First-principles data

| formula | symmetry | system | functional | result |
|---|---|---|---|---|
| Pb₂CaTeO₆ | R3̄ | - | HSE | calculated bandgap 4.3 eV |
| Ni₃CoMg₂ | R3̄m | - | r²SCAN | largest atomic magnetic moment 1.85 μB; Js 0.42 T; magnitude of the spin polarisation P at the Fermi energy 49 %; magnetic energy difference ΔE = E_other − EFM (lowest-energy other order) 94 meV per magnetic atom |
| WHfC₂ | P6₃/mmc | - | GGA-PBE | magnetic moment 0.0 Bohr magnetons per atom |
| Mn₂PaP₂ | Pnma | - | GGA-PBE | D_calc 8.63 g/cm^3; formation energy ΔEcp relative to the most competing phases 73 meV per atom; atomisation energy per atom 5.16 eV per atom; electronic DOS g(EF) 0.80 per eV per atom |
| SnFe₂CoO₆ | R3 | - | r²SCAN+U | D_calc 5.94 g/cm^3; formation energy ΔEcp relative to the most competing phases 48 meV per atom |
| SrSiAs₂ | I4̄2d | - | r²SCANh | V/N 25 Å³/atom |
| beta-cuprous mercuric iodide | - | - | GGA-PBE | magnetic moment 0.0 Bohr magnetons per atom |
| SnNi₄Mn₄As₃ | I4̄2m | double counting: fixed, kelvin: 600 | PBEsol+DMFT at 600 K with a fixed double counting | spectral weight on magnetic ions normalised to the total at the poorer edge of the DMFT energy gap, assigned 0 if there is no gap or a broad band sets it 0.0 % |
| NiVS2 | P2/c | - | r²SCAN | largest atomic magnetic moment 2.04 μB; Js 0.00 T |
| ScRuB2 | Pnma | - | r²SCAN | magnetic moment 0.0 Bohr magnetons per atom |
| Fe₃Ca₂O₈ | P1 | - | r²SCAN+U | magnetic moment 0.0 Bohr magnetons per atom |
| Ir₂Mg₃Sr | P6/mmm | - | r²SCAN | magnetic moment 0.0 Bohr magnetons per atom |
| AgBa₅Sb₃ | P6₃/mcm | - | r²SCAN | magnetic moment 0.0 Bohr magnetons per atom |
| Bi₂CaIBr₃ | P2₁/m | - | r²SCAN+rVV10 | magnetic moment 0.0 Bohr magnetons per atom |
| ZnHgCs₂Cl₆ | Fm3̄m | - | r²SCAN+rVV10 | ΔEf -1.7 eV per atom |
| Fe₃NiNa₄O₈ | C2/m | - | r²SCAN | V/N 10 Å³/atom |